Simulation summary

Compound	Symmetry	Case	Functional	Result
indium monosulfide	-	two-dimensional (2D) nanosheet, εyy = +1.6%, other strain components zero, y in-plane and ⊥ shortest lattice vector	PBE+D2	me* 0.24 m_0
Ag₃Cu₃Sn₂	Pm	-	PET-OMat-S (machine-learned potential)	modulus of rigidity (Hill average) 18.94 GPa; modulus of elasticity (Hill average) 52.79 GPa; Poisson's ratio (Voigt–Reuss–Hill average) 0.393; vL (polycrystal) 3.437 km/s; transverse sound velocity vt of the polycrystalline aggregate 1.441 km/s; ΘD (elastic) 188.3 K
InGaAl₂N₄	P4̄2m	-	RPBE	formation energy from the elements -0.58 eV/atom
hexagonal lithium peroxide	P6₃/mmc	ε = +1.6% along [112̄0], all other strain components zero	GGA-PBE	lowest zone-centre optic mode frequency (negative when imaginary) 124.8 cm-1; mean electronic dielectric constant ε∞ 3.151; directionally averaged long-wavelength refractive index 1.775